Computed values

Within r2SCAN meta-GGA, RuSi₄P₄ (P1) is found to have a mean linear thermal expansion at 300 K in the full quasi-harmonic approximation by r2SCAN of 4.8 10⁻⁶/K and a share of the positive part of the expansion at 300 K that modes with a negative Grüneisen parameter cancel, by r2SCAN of 1 %.

Within r2SCAN meta-GGA, intermetallic Fe₃Co (P4/mmm) is found to have a mean linear thermal expansion at 300 K in the full quasi-harmonic approximation by r2SCAN of 10.8 10⁻⁶/K and a share of the positive part of the expansion at 300 K that modes with a negative Grüneisen parameter cancel, by r2SCAN of 0.00 %.

Within r2SCAN meta-GGA, intermetallic FeCo₄ (I4/m) is found to have a mean linear thermal expansion at 300 K in the full quasi-harmonic approximation by r2SCAN of 8.9 10⁻⁶/K and a share of the positive part of the expansion at 300 K that modes with a negative Grüneisen parameter cancel, by r2SCAN of 0.00 %.

Within r2SCAN meta-GGA, LaMn4Si2 (Cmmm) is found to have a mean linear thermal expansion at 300 K in the full quasi-harmonic approximation by r2SCAN of 9.6 10⁻⁶/K and a share of the positive part of the expansion at 300 K that modes with a negative Grüneisen parameter cancel, by r2SCAN of 0.00 %.

CaAs₂O₆ (P-31m) was studied in r2SCAN meta-GGA, where its mean linear thermal expansion at 300 K in the full quasi-harmonic approximation by r2SCAN equals 6.5 10⁻⁶/K, its share of the positive part of the expansion at 300 K that modes with a negative Grüneisen parameter cancel, by r2SCAN equals 1 %, its lowest thermal expansion in any direction at 300 K by r2SCAN equals 5.4 10⁻⁶/K and its highest thermal expansion in any direction at 300 K by r2SCAN equals 8.1 10⁻⁶/K.

Measurements on TaC (Fm-3m) find a linear thermal expansion coefficient of 6.7 10⁻⁶/K (polycrystal, 298 to 1273 K). Within r2SCAN meta-GGA, rock-salt TaC (Fm-3m) is found to have a mean linear thermal expansion at 300 K in the full quasi-harmonic approximation by r2SCAN of 6.2 10⁻⁶/K and a share of the positive part of the expansion at 300 K that modes with a negative Grüneisen parameter cancel, by r2SCAN of 0.00 %.

cubic Laves phase CaNi₂ was studied in r2SCAN meta-GGA, where its mean linear thermal expansion at 300 K in the full quasi-harmonic approximation by r2SCAN equals 15.9 10⁻⁶/K and its share of the positive part of the expansion at 300 K that modes with a negative Grüneisen parameter cancel, by r2SCAN equals 0.00 %.

Within r2SCAN meta-GGA, cobalt titanium sulfide (CoTi₄S₈) (C2/m) is found to have a mean linear thermal expansion at 300 K in the full quasi-harmonic approximation by r2SCAN of 17.0 10⁻⁶/K and a share of the positive part of the expansion at 300 K that modes with a negative Grüneisen parameter cancel, by r2SCAN of 0.00 %.

Within r2SCAN meta-GGA, zirconium niobium carbide (Zr₃NbC₄) (R-3m) is found to have a mean linear thermal expansion at 300 K in the full quasi-harmonic approximation by r2SCAN of 6.4 10⁻⁶/K and a share of the positive part of the expansion at 300 K that modes with a negative Grüneisen parameter cancel, by r2SCAN of 0.00 %.

Within r2SCAN meta-GGA, MgBeSi2As4 (I-4) is found to have a mean linear thermal expansion at 300 K in the full quasi-harmonic approximation by r2SCAN of 5.7 10⁻⁶/K, a share of the positive part of the expansion at 300 K that modes with a negative Grüneisen parameter cancel, by r2SCAN of 11 %, a lowest thermal expansion in any direction at 300 K by r2SCAN of 3.9 10⁻⁶/K and a highest thermal expansion in any direction at 300 K by r2SCAN of 6.5 10⁻⁶/K.

Within r2SCAN meta-GGA, intermetallic Sc₃Ni₈Ag (R3m) is found to have a mean linear thermal expansion at 300 K in the full quasi-harmonic approximation by r2SCAN of 11.8 10⁻⁶/K and a share of the positive part of the expansion at 300 K that modes with a negative Grüneisen parameter cancel, by r2SCAN of 0.00 %.

lanthanum telluride (La₃Te₄) (I-43d) was studied in r2SCAN meta-GGA, where its mean linear thermal expansion at 300 K in the full quasi-harmonic approximation by r2SCAN equals 20.1 10⁻⁶/K and its share of the positive part of the expansion at 300 K that modes with a negative Grüneisen parameter cancel, by r2SCAN equals 0.00 %.